First-principles data

With r2SCAN, we obtain for CdPb6TeO10 (space group No. 20) an average volume per atom of 17.0 A^3/atom.
Calculations on Pd2NiTe4 (space group No. 12) with r2SCAN yield an average volume per atom of 22.3 A^3/atom.
Calculations on Ga3Zn (space group No. 221) with r2SCAN yield an average volume per atom of 16.9 A^3/atom.
With r2SCAN, we obtain for ScPd4In3 (space group I4/mmm) an average volume per atom of 17.4 A^3/atom.
With r2SCAN, we obtain for Zn2MgCa7 (space group No. 139) an average volume per atom of 34.2 A^3/atom.
With r2SCAN, we obtain for CrGaTl2O6 (space group No. 12) an average volume per atom of 11.2 A^3/atom.
Calculations on ZrYB4 (space group No. 71) with r2SCAN yield an average volume per atom of 11.2 A^3/atom.
Calculations on ZnAuNiLa2 (space group No. 11) with r2SCAN yield an average volume per atom of 23.0 A^3/atom.
With r2SCAN, we obtain for V2Cr3CsSe8 (space group No. 12) an average volume per atom of 22.1 A^3/atom.
With r2SCAN, we obtain for Ag5TeS6 (space group No. 12) an average volume per atom of 19.4 A^3/atom.
Calculations on GaIr2Mg3Y3 (space group No. 189) with r2SCAN yield an average volume per atom of 21.0 A^3/atom.
Calculations on PdNi2Se2 (space group No. 139) with r2SCAN yield an average volume per atom of 15.7 A^3/atom.
With r2SCAN, we obtain for RuNi2V (space group No. 123) an average volume per atom of 11.8 A^3/atom.
With r2SCAN+rVV10, we obtain for Cs3Ag2CdBr9 (space group P-3m1) an average volume per atom of 31.7 A^3/atom.
Calculations on V2UNa2O6 (space group No. 12) with r2SCAN+U yield an average volume per atom of 13.0 A^3/atom.
Calculations on YbBrCl2 (space group C2/m) with r2SCAN+rVV10 yield an average volume per atom of 29.9 A^3/atom.
With r2SCAN, we obtain for Au2Pd4La (space group No. 139) an average volume per atom of 18.3 A^3/atom.
With r2SCAN+rVV10, we obtain for Ba3Sr3Bi2N2 (space group P63/mmc) an average volume per atom of 30.7 A^3/atom.
Calculations on PdP4 (space group No. 15) with r2SCAN yield an average volume per atom of 17.3 A^3/atom.
With r2SCAN, we obtain for InZn2Sc8 (space group No. 12) an average volume per atom of 22.0 A^3/atom.
Calculations on Au6AgLa2 (space group No. 164) with r2SCAN yield an average volume per atom of 22.3 A^3/atom.
With r2SCAN+rVV10, we obtain for GeSF2 (space group No. 52) an average volume per atom of 18.3 A^3/atom.
Calculations on Y2GeSe (space group No. 166) with r2SCAN+rVV10 yield an average volume per atom of 24.8 A^3/atom.
Calculations on Ce2H2ICl3 (space group No. 156) with r2SCAN+rVV10 yield an average volume per atom of 23.6 A^3/atom.